a-Al2O3 functionalized with OH at 7.2 groups/nm², surface Al atom (bonded to 4 O, and to C of the adsorbate; 1.6 Å below the adsorbate-free surface's top heavy atom) beside intact adsorbed MgCp2, coverage 0.90 per nm²
functional: PBEsol ΔSCF on r²SCAN+rVV10 geometries
remark: its lab check passed, but had no case like this; one small patch, and a learned potential made the glass; the surface is metastable, as it has a lower form; partly dissociated, with a bond stretched by over 18%; its calibration, in a metal, may not carry over; a bond of the surface opens
Al 2p3/2 core-electron binding energy (CEBE) from the adsorbate-free substrate's vacuum level on a scale anchored to one measured line: 79.08 eV

NiAl(110) (clean surface), surface Al atom (bonded to 6 Ni and 4 Al, and to O of the adsorbate; level with the adsorbate-free surface's top heavy atom; one of 2 alike) beside intact adsorbed acetone, coverage 1.08 per nm²
functional: r²SCAN ΔSCF on r²SCAN+rVV10 geometries
remark: its lab check passed, but had no case like this; its calibration, in a metal, may not carry over
EB(Al 2p3/2) (EF = 0, calibrated to one experimental line): 72.86 eV

uncovered (111) face of aluminum, surface Al atom (bonded to 9 Al, and to Mo of the adsorbate; 0.1 Å below the adsorbate-free surface's top heavy atom; one of 3 alike) beside the adsorbed product of the step MoO2Cl2 → MoOCl2* + O*, coverage 0.91 per nm²
functional: RPBE ΔSCF on r²SCAN+rVV10 geometries
remark: its lab check passed, but had no case like this; the product may have lower forms
EB(Al 2p3/2) (EF = 0, calibrated to one experimental line): 72.48 eV
Al 2p3/2 BE shift from the substrate signal: -0.17 eV

OH-terminated α-cristobalite SiO2(101) bearing 4.9 single Si–OH groups per square nanometer, Al atom (bonded to O and 2 C, and to O of the surface) of intact adsorbed AlMe2(OiPr), coverage 0.61 per nm²
functional: r²SCAN ΔSCF on r²SCAN+rVV10 geometries
remark: its lab check passed, but had no case like this; its calibration, in a metal, may not carry over
Al 2p3/2 core-electron binding energy (CEBE) from the adsorbate-free substrate's vacuum level on a scale anchored to one measured line: 78.89 eV

bare RuAl(110), surface Al atom (bonded to 6 Ru and 3 Al, and to In of the adsorbate; 0.2 Å below the adsorbate-free surface's top heavy atom) beside intact adsorbed InMe3, coverage 1.00 per nm²
functional: RPBE ΔSCF on r²SCAN+rVV10 geometries
remark: its lab check passed, but had no case like this; its calibration, in a metal, may not carry over; at best metastable, as a reacted form is lower
EB(Al 2p3/2) (EF = 0, calibrated to one experimental line): 71.66 eV